Simulation summary

compound & space group & system & method & result \\
\hline
NaMgAsI6 & P312 & - & SevenNet-l3i5+D3(BJ) (machine-learned potential) & lowest optical phonon frequency at Γ (imaginary shown as negative) 27.25 cm⁻¹ \\
Ba2PbS3 & P-3m1 & P-3m1 order with 33% unlike pairs & AK13 & computed band gap E_g 3.32 eV \\
Cu2HgSiS4 & I-42m & - & AK13 & strong optical absorption onset E_onset at 10 μm⁻¹ 1.883 eV; reflectance (589 nm) 23.67 %; n(589 nm) 2.754; k (589 nm) 0.583; n(193 nm) 2.236; k (193 nm) 1.094 \\
V2Ru & P-3m1 & - & r²SCAN+rVV10 & computed band gap E_g 0.00 eV \\